DD-PBE0 on HSE06 geometries predicts that a complex of Al-site Zr and Al-site C (ZrAl–CAl) in alpha-Al$_2$O$_3$ (R-3c) (charge -1, spin 1/2, about C1 symmetry, nucleus: O with 1 C at 1.28 Å and 3 Al at 1.90 to 2.23 Å, 1.28 Å from the atom with the most spin) (remark: this charge is never the stable one; the sign means little, as η is near 1) has an oxygen-17 quadrupole coupling constant (QCC) of -4.25 MHz.

r2SCAN on HSE06 geometries gives In on Hf's site next to Nb on Hf's site in monoclinic HfO2 (P21/c) (charge -1, spin 1/2, about C1 symmetry, nucleus: O with 3 Hf at 2.15 to 2.26 Å and 1 Nb at 2.16 Å, 2.16 Å from the atom with the most spin) an oxygen-17 quadrupole coupling constant (QCC) of -0.99 MHz and a N↑ − N↓ in the atom's Voronoi cell of 0.037 electrons.